## zinc-blende GeSi (F-43m), In on Si's site, ordered model, charge -1, no free-carrier scattering
HSE06 (partly with r²SCAN force constants) + T-matrix and Boltzmann transport results
remark: the same calculation in r2SCAN missed its lab check on dopants that give free carriers; the real, disordered material conducts heat much less well
defect concentration nd that lowers κL by 10% at room temperature: 1.5e+18 cm^-3
defect concentration nd that lowers κL by 50% at room temperature: 4.3e+19 cm^-3

## zinc-blende InAs (F-43m), Hf on In's site, charge +1, no free-carrier scattering
PBEsol (partly with r²SCAN force constants) + T-matrix and Boltzmann transport results
remark: the same calculation in r2SCAN missed its lab check on dopants that give free carriers; the defect's scattering is probably a little low; the host's gap nearly or wholly closes in this functional
defect concentration nd that lowers κL by 10% at room temperature: 1.2e+19 cm^-3
defect concentration nd that lowers κL by 50% at room temperature: 1.9e+20 cm^-3

## 3C-CSi (F4̄3m), Se-for-C substitution (Se_C), q = +1, 1 unpaired spin, without phonon-carrier scattering
r²SCAN + T-matrix and Boltzmann transport results
remark: this method missed its lab check on dopants that give free carriers; the defect's scattering is probably a little low; leaves out scattering by the defect's spin or reorientation; may not be converged in the phonon mesh; sensitive to a small gap between the defect's levels
defect concentration nd that lowers κL by 10% at room temperature: 2.5e+18 cm^-3
defect concentration nd that lowers κL by 50% at room temperature: 6.4e+19 cm^-3

## rutile GeO2 (P42/mnm), S on O's site, neutral, averaged over directions
PBEsol (partly with r²SCAN force constants) + T-matrix and Boltzmann transport results
remark: the same calculation in r2SCAN missed its lab check
defect concentration nd that lowers κL by 10% at room temperature: 4.1e+19 cm^-3
defect concentration nd that lowers κL by 50% at room temperature: 6.5e+20 cm^-3

## MgO, Au-for-Mg substitution (Au_Mg), q = -1, without phonon-carrier scattering
PBEsol (partly with r²SCAN force constants) + T-matrix and Boltzmann transport results
remark: the same calculation in r2SCAN missed its lab check on dopants that give free carriers; the defect's scattering is probably a little low; may not be converged in the phonon mesh
defect concentration nd that lowers κL by 10% at room temperature: 1.9e+19 cm^-3
defect concentration nd that lowers κL by 50% at room temperature: 2.4e+20 cm^-3

## GaP, Si-for-Ga substitution (Si_Ga), q = +1, without phonon-carrier scattering
PBEsol (partly with r²SCAN force constants) + T-matrix and Boltzmann transport results
remark: the same calculation in r2SCAN missed its lab check on dopants that give free carriers; the defect's scattering is probably a little low
defect concentration nd that lowers κL by 10% at room temperature: 2e+19 cm^-3
defect concentration nd that lowers κL by 50% at room temperature: 2.7e+20 cm^-3

## β-N₄Si₃ (P6₃/m), Sc-for-Si substitution (Sc_Si), defects of charge -1, no scattering by free electrons or holes, mean over crystal directions
PBEsol (partly with r²SCAN force constants) + T-matrix and Boltzmann transport results
remark: the same calculation in r2SCAN missed its lab check on dopants that give free carriers; the defect's scattering is probably a little low; this method makes the pure crystal's conductivity far too high; a defect's relative effect may be much too large
defect concentration nd that lowers κL by 10% at room temperature: 4.1e+18 cm^-3
defect concentration nd that lowers κL by 50% at room temperature: 6e+19 cm^-3

## C (Fd-3m), interstitial Na, charge +1, no free-carrier scattering
PBEsol (partly with r²SCAN force constants) + T-matrix and Boltzmann transport results
remark: the same calculation in r2SCAN missed its lab check on dopants that give free carriers; from a small supercell, whose images affect the defect strongly
defect concentration nd that lowers κL by 10% at room temperature: 1.3e+18 cm^-3
defect concentration nd that lowers κL by 50% at room temperature: 1.8e+19 cm^-3

## c-AsB, La-for-B substitution (La_B), neutral charge state, relaxed off-site La configuration
r²SCAN + T-matrix and Boltzmann transport results
remark: this method missed its lab check; rough, as an atom is too loosely held to be harmonic; its structure depends on the supercell's size
defect concentration nd that lowers κL by 10% at room temperature: 2.8e+17 cm^-3
defect concentration nd that lowers κL by 50% at room temperature: 2.8e+18 cm^-3

## alpha-Al₂O₃ (R3̄c), Au-for-Al substitution (Au_Al), defects of charge +2, no scattering by free electrons or holes, mean over crystal directions
HSE06 (partly with r²SCAN force constants) + T-matrix and Boltzmann transport results
remark: the same calculation in r2SCAN missed its lab check on dopants that give free carriers; the defect's scattering is probably a little low; may not be converged in the phonon mesh
defect concentration nd that lowers κL by 10% at room temperature: 1.4e+19 cm^-3
defect concentration nd that lowers κL by 50% at room temperature: 2.2e+20 cm^-3

## cubic BP, As-for-P substitution (As_P), neutral charge state
r²SCAN + T-matrix and Boltzmann transport results
remark: this method missed its lab check
defect concentration nd that lowers κL by 10% at room temperature: 3e+18 cm^-3
defect concentration nd that lowers κL by 50% at room temperature: 6.3e+19 cm^-3

## AlN, Mn-for-Al substitution (Mn_Al), q = +2, S = 2/2, without phonon–carrier scattering, orientational average
r²SCAN + T-matrix and Boltzmann transport results
remark: this method missed its lab check on dopants that give free carriers; the defect's scattering is probably a little low; leaves out scattering by the defect's spin or reorientation
defect concentration nd that lowers κL by 10% at room temperature: 9.6e+18 cm^-3
defect concentration nd that lowers κL by 50% at room temperature: 1.4e+20 cm^-3